Simulation summary

beta-Ga2O3 (C2/m), F on O's site next to Mg on Ga's site, charge +1, spin 1/2, on the O site with 3 Ga at a mean 1.91 Å and the Ga site with 6 O at a mean 2.00 Å, about C1 symmetry, nucleus: Ga with 4 O at 1.80 to 1.92 Å, 1.92 Å from the atom with the most spin; DFT-HSE06 (remark: the isotropic part lacks core polarization); ⁶⁹Ga A-tensor eigenvalue of least magnitude -71.8 MHz; middle principal value of A(⁶⁹Ga) by magnitude -76.9 MHz; ⁶⁹Ga A-tensor eigenvalue of largest magnitude -80.0 MHz
gallium nitride, Ga-site Li neighboring N-site F, charge +1, spin 1/2, about Cs symmetry, nucleus: Ga with 4 N at 1.93 to 1.94 Å, 1.94 Å from the atom with the most spin; DFT-HSE06 (remark: the isotropic part lacks core polarization); ⁶⁹Ga A-tensor eigenvalue of least magnitude -103 MHz; middle principal value of A(⁶⁹Ga) by magnitude -106 MHz; ⁶⁹Ga A-tensor eigenvalue of largest magnitude -108 MHz
gallium arsenide, Ga-site Mn, charge -1, spin 5/2, about Td symmetry, nucleus: Ga with 4 As at 2.45 to 2.46 Å, 6.93 Å from the atom with the most spin, mean of 12 alike; DFT-HSE06 (remark: the isotropic part lacks core polarization); ⁶⁹Ga A-tensor eigenvalue of least magnitude 0.45 MHz; middle principal value of A(⁶⁹Ga) by magnitude 0.46 MHz; ⁶⁹Ga A-tensor eigenvalue of largest magnitude 0.59 MHz